Calculated properties

1. Fe3Si in Fm-3m, Li substituting for Si, 1 in 8: HSE06 electronic density of states near the Fermi level (within about 0.4 eV) 0.399 states/eV per atom, spin polarization near E_F -42.87 %, largest local spin magnetic moment μ_spin 3.083 Bohr magnetons
2. SnIr2U2 in P4/mbm, no. 127, indium atom occupying a tin lattice site, 16.7% In: LDA electronic density of states near the Fermi level (within about 0.4 eV) 2.278 states/eV per atom, spin polarization near E_F 36.34 %, net spin magnetisation per cell 9.261 Bohr magnetons, largest local spin magnetic moment μ_spin 0.762 Bohr magnetons
3. Ag3PdLa4 in P4/mmm, no. 123, gold atom occupying a silver lattice site (14-fold site), 1 in 12: r²SCAN electronic density of states near the Fermi level (within about 0.4 eV) 0.902 states/eV per atom
4. yttrium nickel borocarbide in I4/mmm, no. 139: PBEsol electronic density of states near the Fermi level (within about 0.4 eV) 0.407 states/eV per atom